First-principles data

Ti2HfIr2CoAlGa (I212121) by LDA → calculated band gap 0.0 eV
HfNb3WC5 (R3m), Ti-for-Hf substitution (Ti_Hf), 1 in 4 by rev-vdW-DF2 (remark: doubtful: the cells may differ in a second way, such as a distortion that only some of them made, so their differences needn't come from the stated change) → D(E) averaged from about 0.4 eV below to about 0.4 eV above EF 0.338 states/eV per atom
PbSnSeTe (R-3m), Br-for-Te substitution (Br_Te) (next to 6 Sn), 1 in 8 by PBEsol → calculated gap between the highest occupied and lowest unoccupied levels 0.000 eV
MgNbOsGa (F-43m), (110) surface, 11.0 Å film by r2SCAN → surface energy σ 2.0 J/m2
Pb3S2I2(001) (C2/m), 16.2 Å film by WC → electron affinity (EA) 4.0 eV
Mo3PbO8 (Immm) by PBEsol (remark: doubtful) → enthalpy of formation -1.7 eV/atom
WTaAs3 (C2/m) by r²SCAN+SOC → calculated band gap 0.0 eV
CsClF(110) (I4/mmm), 9.0 Å film by r²SCAN+SOC → electron affinity (EA) 2.7 eV
Ta2O5 (Cmmm), Ir substituting for Ta, 1 in 8 by r²SCAN+D3(BJ) → substitutional energy 9.1 eV
Ba2SrS3(001) (Immm), 13.2 Å film by HSEsol+SOC (remark: doubtful: it includes the strain energy of another functional's geometry) → surface energy σ 0.7 J/m2
Rh4NiZn (C2/m) by BLYP+SOC → D(E) averaged from about 0.2 eV below to about 0.2 eV above EF 1.464 states/eV per atom
SrAsH(110) (P2_1/m), 12.6 Å film by HSE06 → surface energy σ 0.3 J/m2
Pd2Ge3(100) (Pnma), 8.4 Å film by PBEsol (remark: doubtful) → D(E) averaged from about 0.2 eV below to about 0.2 eV above EF 0.597 states/eV per atom
ordered Ta0.25Nb0.75As0.5P0.5 (Cm) by r2SCAN → volumetric mass density 8.351 g/cm3, average nearest-neighbour interatomic distance 2.564 angstrom, a 12.08 angstrom, b-axis lattice constant 3.392 angstrom, lattice parameter c 6.794 angstrom, conventional unit-cell parameter β 106.4 degrees
Sr2AgAl(010) (P2_1/m), 11.6 Å film by HSE12s → electron work function 2.7 eV
Fe4PdNi7 (P-1) by HSE03 → D(E) averaged from about 0.4 eV below to about 0.4 eV above EF 0.406 states/eV per atom, spin polarization P close to the Fermi level -48.58 %, max. atomic spin moment ms 3.352 μB